DFT results

RPBE predicts that the (103) surface of CaPt2Al2 (I4/mmm) has a RPBE-calculated hydrogen adsorption energy ΔE_H* of -0.20 eV. RPBE predicts that SrCa3Pt (100) (Pm-3m) has a RPBE-calculated hydrogen adsorption energy ΔE_H* of -0.31 eV. RPBE predicts that K3RhGe (001) (P4/nmm) has a RPBE-calculated hydrogen adsorption energy ΔE_H* of 0.07 eV.